Simulation summary

Crystal  Case  Functional  Remark  Ground-state partial charge on C from Bader analysis [e]  QTAIM charge of C in the presence of the core hole, including the hole's charge [e]
α-cristobalite SiO2(101) with 2.4 OSiMe3 and 2.4 OH per nm²  surface C atom (bonded to 3 H, and to Si of the adsorbate; 0.8 Å below the adsorbate-free surface's top heavy atom) beside reacted SiF4 (split into CH3F3Si (with CH3 from the slab, with no bond to the surface) and F (on Si)), coverage 0.61 per nm²  r2SCAN on r2SCAN+rVV10 geometries  one of several forms of this termination; other products may be lower  -0.82  -1.43